r²SCAN gives Al₂TeSe₄ (space group No. 87) (remark: without LO-TO splitting) a top optical phonon of 418 cm-1.
PET-OMat-S (machine-learned potential) predicts that CoGaGe (space group No. 129) has a volume of 15 Å³/atom.
PET-OMAD-S+D3(BJ) (machine-learned potential) gives Cd₅SSe₂Te₂ (space group No. 160) a bulk modulus of 52 GPa.
PBEsol gives NiPt₃ (space group No. 47) (lattice fixed to that of NiCu₃) a lowest optical phonon at the zone centre (negative if imaginary) of 119.6 cm⁻¹.
PBEsol predicts that τ-MnAl (-0.5% [100] uniaxial strain) has a lowest optical phonon at the zone centre (negative if imaginary) of 296.0 cm⁻¹.
PBEsol+U gives Fr2MoOI5 (space group I4mm) (-4.5% uniaxial strain along [110]) (remark: not the ground state) a net moment of 0.1 μB/atom.
AM05 gives Au₄Ag₂ZnCd (space group No. 139) (remark: doubtful: it includes the strain energy of another functional's geometry) an energy of mixing from Au2AgZn and Au2AgCd in the P4/mmm structure of 22.18 meV/atom.
SevenNet-0 (machine-learned potential) gives TiAgAl₅ (space group No. 123) an elastic constant C44 of 22.92 GPa, a Poisson's ratio (Hill average) of 0.399, a longitudinal speed of sound in a polycrystal of 5.412 km/s, a transverse speed of sound in a polycrystal of 2.220 km/s and an elastic Debye temperature of 291.4 K.